Computed values

Within ωB97X-D3(BJ), the transition structure for formation of Hf(CH3)I3 and In(CH3)2I via gas-phase ligand exchange of HfI4 with In(CH3)3 (S = 0 pathway, step 1 of 2) is found to have an interatomic distance R(Hf-I) for the bond cleaved during the reaction of 2.68 Å, a Mayer bond order of the reaction's scissile Hf–I bond of 1.08, an interatomic distance R(In-C) for the bond cleaved during the reaction of 2.17 Å, a Mayer bond order of the reaction's scissile In–C bond of 0.99, a Hf–C distance (bond formed in the reaction) of 3.66 Å and a Mayer bond order for the hafnium–carbon bond established in the course of the reaction of 0.07.
Within ωB97X-D3(BJ), an intermediate of the gas-phase ligand exchange HfI4 + Ga(CH3)3 → Hf(CH3)I3 + Ga(CH3)2I (singlet, with both the old and the new bonds, off the path) is found to have an interatomic distance R(Hf-I) for the bond cleaved during the reaction of 2.86 Å, a Mayer bond order of the reaction's scissile Hf–I bond of 0.70, an interatomic distance R(Ga-C) for the bond cleaved during the reaction of 2.03 Å, a Mayer bond order of the reaction's scissile Ga–C bond of 0.81, a Hf–C distance (bond formed in the reaction) of 2.66 Å and a Mayer bond order for the hafnium–carbon bond established in the course of the reaction of 0.34.
Within ωB97X-D3(BJ), the gas-phase exchange reaction Hf(N(CH3)2)4 + SiH2I2 → Hf(N(CH3)2)3I + SiH2IN(CH3)2 is found to have a Hf-I distance (new bond, first product) of 2.74 Å, a Hf–I Mayer bond order in the first product (new bond) of 0.99, a Hirshfeld charge of Hf in the first product of 0.60 e, an interatomic distance R(Si-N) of the newly created bond in the second product of 1.70 Å, a Mayer bond index for the Si-N bond formed in the second product of 1.20 and a charge on the silicon centre in the second product by Hirshfeld partitioning of 0.32 e.